First-principles data

formula & symmetry & system & functional & remark & vertical luminescence energy for conduction-band electron capture, initial defect charge 0 [eV] & vertical photoionization energy for electron emission from charge state -1 [eV] \\
\hline
monoclinic hafnia & P2$_1$/c & Rh-for-Hf substitution, overall spin moment 1 μB when the defect charge is 0, 0 μB when it is -1 & HISS & such values missed their lab check & 3.55 & 5.30 \\